DFT results

compound & space group & system & method & DOS near E$_{F}$ (about ±0.2 eV) [states/eV per atom] \\
\hline
HfZr$_{4}$C$_{5}$(110) surface & I4/mmm, no. 139 & 4.7 Å thick film & HISS & 0.045 \\